Task: estimate the TASK on r²SCAN+rVV10 geometries result for γ-InSe in space group R3m with Sn on 2% of its In sites, N(Sn) = 3.4×10²⁰ cm⁻³ (bulk layered crystal, periodic array of neutral dopants, site beside 3 Se and 1 In (in its layer's upper half, along z), at the undoped r2SCAN+rVV10 lattice, site symmetry m, no spin-orbit coupling) (remark: not checked against measurements; another form is close in energy, and other methods may prefer it).
Answer: atom-projected weight of Sn at the conduction band edge EC 5.4 % and minority-spin CBM minus majority-spin CBM -0.210 eV